First-principles data

crystal	symmetry	functional	mass density [g/cm³]	formation energy with respect to competing phases [meV per atom]	cohesive energy E_c [eV/atom]
NbCrYO7	P-1	r²SCAN+rVV10	4.03	45	6.25
TaScLuLiO6	Pm	DFT-r2SCAN	6.88	17	6.90